Task: estimate the r2SCAN result for xenotime-type LaPO₄.
Answer: total magnetic moment per atom 0.00 μB per atom

Q: What does PBE give for ZrCu₂Be [Fm3̄m, no. 225]?
A: The total magnetic moment per atom is 0.00 μB per atom.

Q: What does r2SCAN give for BaCu2 [P6/mmm]?
A: The total magnetic moment per atom is 0.00 μB per atom.

Q: What does r²SCAN+D4 give for ZrTiSe4 [P2/m]?
A: The total magnetic moment per atom is 0.00 μB per atom.

Q: What does r2SCAN give for SrMg₂N₂ [P3̄m1, no. 164]?
A: The total magnetic moment per atom is 0.00 μB per atom.

Q: What does r2SCAN give for NaSiAs [P6₃mc, no. 186]?
A: The total magnetic moment per atom is 0.00 μB per atom.

Q: What does r2SCAN give for CuSCN [P63mc]?
A: The total magnetic moment per atom is 0.00 μB per atom.

Q: What does r²SCAN+rVV10 give for CaI₂ [P3̄m1, no. 164]?
A: The total magnetic moment per atom is 0.00 μB per atom.